With PBEsol, we obtain for Ba8Ca (space group I4/mmm) a softest optical mode frequency at q = 0 (negative if unstable) of 42.40 cm-1.
Calculations on Ta5Mo (space group C2/m) with EAM (force field) yield a softest optical mode frequency at q = 0 (negative if unstable) of 83.91 cm-1.
With PBEsol, we obtain for LaPt2PdSi2 (space group P-3m1) a softest optical mode frequency at q = 0 (negative if unstable) of 90.68 cm-1.
Calculations on YTi2Rh3 (space group P4/mmm) with PBEsol yield a softest optical mode frequency at q = 0 (negative if unstable) of 72.38 cm-1.
With PET-OMat-S (machine-learned potential), we obtain for Mn2TiSe4 (space group Cm) a softest optical mode frequency at q = 0 (negative if unstable) of 82.60 cm-1.
With PET-OMAD-S (machine-learned potential), we obtain for HfPdSi2 (space group Pmc21) a softest optical mode frequency at q = 0 (negative if unstable) of 51.38 cm-1.
Calculations on KCuFCl2 (space group I4/mcm) with SevenNet-l3i5 (machine-learned potential) yield a softest optical mode frequency at q = 0 (negative if unstable) of -40.63 cm-1.
Calculations on Rb4IrO4 (space group I4/m) with PBEsol (remark: not the ground state) yield a softest optical mode frequency at q = 0 (negative if unstable) of 72.65 cm-1.
Calculations on Co3Ga2Al (space group P4/mmm) with PET-OMat-S (machine-learned potential) yield a softest optical mode frequency at q = 0 (negative if unstable) of 127.4 cm-1.
Calculations on Ti3Nb2C4 (space group C2/m) with PBEsol yield a softest optical mode frequency at q = 0 (negative if unstable) of 173.4 cm-1.
Calculations on W2Mo3S4Se6 (space group Cm) with PET-OMat-S+D3(BJ) (machine-learned potential) yield a softest optical mode frequency at q = 0 (negative if unstable) of 52.78 cm-1.
Calculations on Cd4FeOSe4 (space group I-4) with CHGNet 0.3.0 (machine-learned potential) yield a softest optical mode frequency at q = 0 (negative if unstable) of 38.60 cm-1.
With SevenNet-0 (machine-learned potential), we obtain for CaAg2Ga2 (space group P4/nmm) a softest optical mode frequency at q = 0 (negative if unstable) of 27.47 cm-1.
With PBEsol, we obtain for V4Fe5Ga (space group P4/mmm) a softest optical mode frequency at q = 0 (negative if unstable) of 75.75 cm-1.
With PBEsol, we obtain for Pb5SSe3Te (space group Cm) a softest optical mode frequency at q = 0 (negative if unstable) of 35.08 cm-1.
With PET-OMAD-S+D3(BJ) (machine-learned potential), we obtain for CsPb2Cl5 (space group Immm) a softest optical mode frequency at q = 0 (negative if unstable) of 36.73 cm-1.